Formula & Symmetry & Theory & Calculated least direct gap [eV] & Density [g/cm³] \\
\hline
SrMn$_2$Sb$_2$ & I4$_1$md & HSE06 & 1.12 & 5.02 \\